At the HSE06, on the structure from r2SCAN+U level, Ni2Mn3O8 (Pmn21) shows an electronic permittivity of 6.15.
According to HSE, ZrSn7O16 (Immm) has an electronic permittivity of 3.94, a lowest optical vibration at Γ of 87 cm⁻¹ and a highest vibration at Γ, with the longitudinal shift of 782 cm⁻¹.
According to r²SCAN, SrMg2Ga2N4 (P4/m) has an electronic permittivity of 5.49, a lowest optical vibration at Γ of 50 cm⁻¹, a highest vibration at Γ, with the longitudinal shift of 769 cm⁻¹ and a mean frequency of the polar vibrations of 102 cm⁻¹.
According to r²SCAN, Sr3MoN4 (C2/c) has an electronic permittivity of 4.83, a lowest optical vibration at Γ of 62 cm⁻¹ and a highest vibration at Γ, with the longitudinal shift of 871 cm⁻¹.
According to HSE, LaCu3S3 (P-31m) has an electronic permittivity of 7.33, a lowest optical vibration at Γ of 72 cm⁻¹ and a highest vibration at Γ, with the longitudinal shift of 319 cm⁻¹.
According to HSE06, on the structure from r2SCAN, Ca2FeNbO6 (P21/c) has an electronic permittivity of 4.75.
According to r²SCAN, CaBi2Te4 (R-3m) has an electronic permittivity of 13.87.
At the r²SCAN level, MgAl2SiN4 (Pmn21) shows an electronic permittivity of 4.14, a lowest optical vibration at Γ of 230 cm⁻¹ and a highest vibration at Γ, with the longitudinal shift of 985 cm⁻¹.
According to r²SCAN, YPtSb (yttrium platinum antimonide) (F-43m) has an electronic permittivity of 17.89, a lowest optical vibration at Γ of 125 cm⁻¹, a highest vibration at Γ, with the longitudinal shift of 187 cm⁻¹ and a mean frequency of the polar vibrations of 146 cm⁻¹.
According to HSEsol, Cs2Te (cesium telluride) (Pnma) has an electronic permittivity of 3.85, a lowest optical vibration at Γ of 19 cm⁻¹ and a highest vibration at Γ, with the longitudinal shift of 109 cm⁻¹.
According to HSEsol, InAl3As4 (P-43m) has an electronic permittivity of 8.84, a lowest optical vibration at Γ of 74 cm⁻¹ and a highest vibration at Γ, with the longitudinal shift of 391 cm⁻¹.
At the r²SCAN level, Ca2Nb2O7 (P-31m) shows an electronic permittivity of 2.83, a lowest optical vibration at Γ of 115 cm⁻¹ and a highest vibration at Γ, with the longitudinal shift of 953 cm⁻¹.